Calculated properties

crystal; space group; case; theory; result
RuNiAl₂; #123; Cu on the Ru site, site fraction 1/8; DFT (PBE); D(E) averaged from about 0.4 eV below to about 0.4 eV above E_F 0.370 states/eV per atom
CuSn₃O₄; #99; Al on the Sn site (site 1 of 3), 8.33% Al doping; rev-vdW-DF2; D(E) averaged from about 0.4 eV below to about 0.4 eV above E_F 0.116 states/eV per atom
HfZr₂N₃; #71; -; DFT (PBEsol); D(E) averaged from about 0.4 eV below to about 0.4 eV above E_F 0.313 states/eV per atom
Ti₂AlN₃; #2; neutral missing Al atom, supercell of 36 atoms; optB88-vdW; D(E) averaged from about 0.4 eV below to about 0.4 eV above E_F 0.249 states/eV per atom
Ti₆Ir₇Al₁₆; #225; neutral Ti-on-Al antisite defect (13-fold site), supercell of 29 atoms; DFT-LDA; D(E) averaged from about 0.4 eV below to about 0.4 eV above E_F 0.497 states/eV per atom
In₂V₂O₃S₃; #5; Cl on the S site (4-fold site), 11.1% Cl doping; DFT-LDA; "D(E) averaged from about 0.4 eV below to about 0.4 eV above E_F 0.434 states/eV per atom; spin polarization near the Fermi level 58.93 %; total spin moment per cell 11.35 μB; largest atomic spin magnetic moment 1.862 μB"
Ba₃N; #193; Y on the Ba site, site fraction 1/18; DFT (PBE); D(E) averaged from about 0.4 eV below to about 0.4 eV above E_F 0.931 states/eV per atom
Li₃Ga₂; #166; neutral Li-on-Ga antisite defect, supercell of 35 atoms; SCAN; D(E) averaged from about 0.4 eV below to about 0.4 eV above E_F 0.207 states/eV per atom
CoFe; #156; Ni on the Co site (site 2 of 3), 8.33% Ni doping; DFT (PBEsol); "D(E) averaged from about 0.4 eV below to about 0.4 eV above E_F 1.397 states/eV per atom; spin polarization near the Fermi level -10.91 %; total spin moment per cell 42.13 μB; largest atomic spin magnetic moment 2.225 μB"
HfTi₄N₅; #87; -; DFT (PBEsol); D(E) averaged from about 0.4 eV below to about 0.4 eV above E_F 0.411 states/eV per atom
PtTe; R-3m; neutral Te vacancy, under -1% of biaxial strain in the (0001) plane, 28-atom cell; DFT (PBEsol); D(E) averaged from about 0.4 eV below to about 0.4 eV above E_F 0.515 states/eV per atom
Zr₄CN₃; #166; neutral N-on-C antisite defect, supercell of 32 atoms; DFT-LDA; D(E) averaged from about 0.4 eV below to about 0.4 eV above E_F 0.285 states/eV per atom